Computed values

crystal	space group	case	theory	remark	result
ordered Cd0.5Hg0.5Se	P3m1, trigonal	-	SevenNet-l3i5 (machine-learned potential)	-	lowest optical-branch frequency at the BZ center (negative for an imaginary mode) 20.73 cm⁻¹
ordered Cd0.5Hg0.5S	P3m1, trigonal	(4,4) superlattice	r2SCAN meta-GGA	doubtful	phonon thermal conductivity along the c-axis at 300 K 0.891 W/(m·K)
Ga4AlP2Bi3	Cm	-	PET-MAD-S 1.6 (machine-learned potential)	-	K0 53 GPa
KNbS2	P-6m2, hexagonal	-	r2SCAN meta-GGA	without LO-TO splitting	highest phonon wavenumber at q = 0 (without LO–TO splitting) 404 cm⁻¹
ordered RbLiSe0.5Te0.5	P4mm, tetragonal	-	PET-MAD-S 1.6 (machine-learned potential)	-	formation energy from the elements -1.3 eV/atom
SrAl2S4	I422	-1.6% biaxial strain in the (110) plane	PBEsol+D3(BJ)	-	E_strain 4.032 meV per atom; mean in-plane normal stress in the tension-positive convention -1.902 GPa
RuIrAu2	I-4m2	-	PBEsol+DMFT	-	highest long-lived on-site d-electron moment in the paramagnetic (PM) phase 0.389 μB; maximum equal-time d-shell moment 1.623 μB
Co2AlGe2	P-3m1	+2% biaxial strain in the (0001) plane, other dimensions held	r2SCAN meta-GGA	-	calculated energy gap 0.0 eV